We ran DFT-r2SCAN on Mg4GeSi [P4/mmm] and found that its mean phonon frequency (Mg) is 219 cm-1, its mean phonon frequency (Ge) is 152 cm-1 and its mean phonon frequency (Si) is 254 cm-1.
We ran r2SCAN+rVV10 on VSb3Se8 [R-3m] (at 300 K) and found that its median free path (heat carriers) is 60 nm, its median speed (heat carriers) is 2.3 km/s and its median lifetime (heat carriers) is 23 ps.
When electrons in Bi3InS6 [R3m] is calculated with HSE06 with spin–orbit coupling, the Seebeck coefficient at 600 K (doping 1e+18 per cm³) is -441 μV/K, the Seebeck coefficient at 600 K (doping 1e+19 per cm³) is -245 μV/K and the Seebeck coefficient at 600 K (doping 1e+20 per cm³) is -74 μV/K.
We ran r2SCAN with spin–orbit coupling on Cu2SnS3 [Cc] (remark: The undoped crystal's own electrons and holes change the coefficient by 10 μV/K or more up to 10¹⁹ per cm³ at 300 K, up to 10²⁰ at 600 K and up to 10²⁰ at 900 K, and the second set's often at heavier doping and lower temperature too. Those values, of which some even have their sign reversed, hang on the gap, and on giving electrons and holes the same relaxation time. r2SCAN usually makes a gap too narrow. HSE06 gives these bands a gap of 0.57 eV) and found that its undoped Seebeck coefficient (third, 300 K) is -87 μV/K, its undoped Seebeck coefficient (third, 600 K) is -71 μV/K and its undoped Seebeck coefficient (third, 900 K) is -61 μV/K.
We ran r2SCAN+U and HSE06 on NaFe3(SO4)2(OH)6 [C2] and found that its highest polar longitudinal frequency is 3594 cm-1.
When MnTaNbO6 [P4_2nm] is calculated with r2SCAN+U (remark: has imaginary modes), the most imaginary phonon frequency is -43 cm-1 and the highest phonon frequency is 867 cm-1.
We ran HSE06 with spin–orbit coupling on holes in FeRuP4 [P2/m] and found that its Seebeck coefficient at 900 K (doping 1e+18 per cm³) is 662 μV/K, its Seebeck coefficient at 900 K (doping 1e+19 per cm³) is 493 μV/K, its Seebeck coefficient at 900 K (doping 1e+20 per cm³) is 302 μV/K and its Seebeck coefficient at 900 K (doping 1e+21 per cm³) is 147 μV/K.
We ran DFT-r2SCAN on YBi2ScO6 [R3] and found that its powder d is 8.48 pm/V, its largest d with pump and harmonic polarised alike is 10.9 pm/V and its Miller ratio is 0.117 pm/V.
When BaSrMgS3 [Pnma] (at 300 K) is calculated with r2SCAN+rVV10, the lattice thermal conductivity (a) is 2.1 W/(m K), the lattice thermal conductivity (b) is 3.1 W/(m K) and the lattice thermal conductivity (c) is 1.7 W/(m K).
We ran DFT-r2SCAN on La3MgIn2 [P-3m1] and found that its root mean square Fermi speed is 0.26 ×10⁶ m/s, its coupling weighted logarithmic mean phonon energy is 7.3 meV, its coupling weighted root mean square phonon energy is 11 meV, its lambda times mean square phonon energy is 52 meV², its phonon energy below which half of lambda lies is 7.7 meV and its highest phonon energy is 24 meV.
We ran r2SCAN with spin–orbit coupling on positive charge carriers (holes) in Mg3ZnO4 [Cmmm] and found that its Seebeck coefficient at 900 K (doping 1e+18 per cm³) is 928 μV/K, its Seebeck coefficient at 900 K (doping 1e+19 per cm³) is 729 μV/K, its Seebeck coefficient at 900 K (doping 1e+20 per cm³) is 531 μV/K and its Seebeck coefficient at 900 K (doping 1e+21 per cm³) is 332 μV/K.
We ran r2SCAN+rVV10 and r2SCAN on ZnIn2Se2S2 [C2] (remark: signs depend on the cell's orientation) and found that its piezoelectric strain coefficient (d34) is 6.1 pC/N and its piezoelectric strain coefficient (d36) is -2.7 pC/N.
When CaBi2HfO6 [R3] is calculated with DFT-r2SCAN, the elastic constant (C11) is 138 GPa, the elastic constant (C12) is 92.5 GPa, the elastic constant (C13) is 29.0 GPa, the elastic constant (C33) is 91.6 GPa, the elastic constant (C44) is 28.2 GPa and the elastic constant (C14) is 12.6 GPa.
When negative charge carriers (e⁻) in CaMgGe [P-62m] is calculated with HSE06 with spin–orbit coupling, the highest power factor over relaxation time (with a coefficient of at least 100 microvolt per K, 300 K) is 1.8 ×10¹⁰ W/(m K² s).
When SrAgVO4 [P2_1/m] is calculated with DFT-r2SCAN (remark: has imaginary modes; without LO-TO splitting), the highest zone-center phonon frequency is 866 cm-1.
We ran r2SCAN with spin–orbit coupling on positive charge carriers (holes) in Pd(AsF6)2 [P-1] (remark: The undoped crystal's own electrons and holes change the coefficient by 10 μV/K or more up to 10¹⁹ per cm³ at 600 K and up to 10²⁰ at 900 K, and the second set's often at heavier doping and lower temperature too. Those values, of which some even have their sign reversed, hang on the gap, and on giving electrons and holes the same relaxation time. r2SCAN usually makes a gap too narrow. HSE06 gives these bands a gap of 2.97 eV; The holes are so heavy that they may hop rather than move in bands, which the calculation assumes) and found that its highest power factor over relaxation time (300 K) is 2.6 ×10¹⁰ W/(m K² s), its highest power factor over relaxation time (600 K) is 1.6 ×10¹⁰ W/(m K² s) and its highest power factor over relaxation time (900 K) is 1.1 ×10¹⁰ W/(m K² s).